Computed values

Task: estimate the r²SCAN result for the (1 0 0) face of WPuC2 (space group Pnma, #62) (outermost layer C, subsurface C and PuW).
Answer: moment within spheres of topmost atoms (Pu) 4.33 μB

Q: What does r²SCAN give for the (110) surface of FeIr7 (space group Fm-3m) (ending in half a plane of Ir over FeIr3)?
A: The moment within spheres of topmost atoms (Fe) is 3.44 μB.

Task: estimate the r²SCAN result for the (2 1 0) face of Co2B (space group Pnma, #62) (outermost layer B, subsurface Co).
Answer: moment within spheres of topmost atoms (Co) 1.81 μB

Task: estimate the r²SCAN result for the (0 0 1) face of CuAgPO4 (space group Pbca, #61) (outermost layer Cu, subsurface 2 O).
Answer: moment within spheres of topmost atoms (Cu) 0.61 μB

Q: What does r²SCAN+U+rVV10 give for the (1 0 1) face of CoC8O4F4·4H2O (space group P-1, #2) (outermost layer H (out of OH), subsurface O (out of OH) and H)?
A: The moment within spheres of topmost atoms (Co) is 2.64 μB.

Task: estimate the r²SCAN result for the (0 0 1) face of Zn2Co2La3 (space group C2/m, #12) (outermost layer La, subsurface Zn).
Answer: moment within spheres of topmost atoms (Co) 1.46 μB

Q: What does r²SCAN give for the (1 1 3) face of In8IrCe2 (space group P4/mmm, #123) (outermost layer 2 In, subsurface CeIn)?
A: The moment within spheres of topmost atoms (Ce) is 1.07 μB.

Q: What does r²SCAN give for the (10-10) face of Ba7NbB6O18 (space group R-3, #148) (outermost layer 2 O, subsurface BaB2O)?
A: The moment within spheres of topmost atoms (Nb) is 0.37 μB.

Task: estimate the r²SCAN result for the (1 1 0) face of Sc2FeS4 (space group Fd-3m, #227) (outermost layer half a layer of ScS2, subsurface FeScS2).
Answer: moment within spheres of topmost atoms (Fe) 3.43 μB

Q: What does r²SCAN+U give for the (1 1 0) face of CoKCs2F6 (space group Immm, #71) (outermost layer half a layer of Cs, subsurface F)?
A: The moment within spheres of topmost atoms (Co) is 3.11 μB.

Task: estimate the r²SCAN result for the (11-1) surface of Na2CuF4 (space group P21/c) (ending in NaF over F, F, NaF and 2 Cu).
Answer: moment within spheres of topmost atoms (Cu) 0.75 μB

Q: What does r²SCAN give for the (0 0 1) face of V2TaO6 (space group P42/mnm, #136) (outermost layer VO2, subsurface TaO2)?
A: The moment within spheres of topmost atoms (V) is 0.97 μB.